With LAK, we obtain for Li₂CuIn [F-43m] a calculated energy band gap of 0.0 eV.
Calculations on Ti3Pt4Bi4 [I-42m] with PET-OMAD-S (machine-learned potential) yield a V/N of 23 Å^3/atom.
With HSE06, we obtain for Ca₃Bi₃As₂PS₃ [Cm] a ΔHf of -1.0 eV atom⁻¹.
With LDA, we obtain for Mg₄Sc₅Ni [P4/mmm] (uniaxial strain ε = +2% along [001]) a calculated energy band gap of 0.0 eV.